| Crystal | Symmetry | Theory | Result |
|---|---|---|---|
| trigonal tantalum vanadium molybdenum carbide (Ta2VMoC2) | P3m1 | PET-OMAD-S (machine-learned potential) | arithmetic mean of the Voigt and Reuss shear moduli 101.8 GPa; VRH Young's modulus 267.2 GPa; elastic stiffness coefficient c11 444.3 GPa; elastic stiffness coefficient c12 125.6 GPa; elastic stiffness coefficient c13 147.8 GPa; elastic stiffness coefficient c33 413.1 GPa |
| tetragonal Ru2Cu3Al5 intermetallic | P4/mmm | SevenNet-l3i5 (machine-learned potential) | arithmetic mean of the Voigt and Reuss shear moduli 42.05 GPa; VRH Young's modulus 114.8 GPa; elastic stiffness coefficient c11 190.9 GPa; elastic stiffness coefficient c12 136.6 GPa; elastic stiffness coefficient c13 113.2 GPa; elastic stiffness coefficient c33 177.9 GPa |
| tetragonal lanthanum yttrium aluminum oxide (LaYAl2O6) | P4/mmm | MACE-MPA-0 (machine-learned potential) | arithmetic mean of the Voigt and Reuss shear moduli 123.3 GPa; VRH Young's modulus 305.3 GPa; elastic stiffness coefficient c11 333.6 GPa; elastic stiffness coefficient c12 126.9 GPa; elastic stiffness coefficient c13 122.1 GPa; elastic stiffness coefficient c33 338.6 GPa |
| monoclinic ZnGaS2Cl | P2/m | MACE-MPA-0 (machine-learned potential) | arithmetic mean of the Voigt and Reuss shear moduli 15.73 GPa; VRH Young's modulus 42.10 GPa |